Formula & Space group & Case & Method & Remark & Result \\
\hline
TiGe2O6 & C2 & (001) surface, 17.3 Å film & HSE06 & - & theoretical band gap 5.46 eV \\
orthorhombic Al$_{2}$CuRu & Amm2, No. 38 & - & WC & - & density of states within about 0.4 eV of the Fermi level 0.328 states/eV per atom \\
L10 titanium monoaluminide & - & - & r2SCAN & - & resistivity times mean free path, ρλ (along c) 10.73 10⁻¹⁶ Ω m²; energy of mixing from Al and Ti in the Fm-3m structure -488.1 meV/atom \\
L12 Ni3Pt & Pm-3m & - & SevenNet-0 (machine-learned potential) & - & volume 12.1 Å³/atom \\
monoclinic Sn$_{4}$Cu$_{8}$Ag$_{3}$Au & Cm, No. 8 & Cd at the Ag position (next to 1 Ag, 7 Cu and 4 Sn), 1/6 substitution & PBE & - & substitution energy 0.27 eV \\
monoclinic Mo$_{2}$WS$_{3}$Se$_{3}$ & Cm, No. 8 & 2D form, 2 ML & PBE+D3(BJ) & - & mean distance to the nearest neighbour 2.443 Å; height between the outermost atoms 9.704 Å; mean spacing of the layers 6.264 Å \\
eta2-CuAl(100) slab & C2/m, No. 12 & 8.9 Å slab & PBE & - & mean distance to the nearest neighbour 2.477 Å; distance between the film's outermost nuclei 7.461 Å; shortest distance between two atoms 2.436 Å \\
SnFe$_{3}$ & - & thin (0001)-oriented layer, thickness ≈ 8 Å, Re substituted for the outermost Sn & PBE & doubtful & density of states within about 0.2 eV of the Fermi level 1.081 states/eV per atom; spin polarisation near the Fermi level -47.47 %; largest spin moment on one atom 2.317 μB \\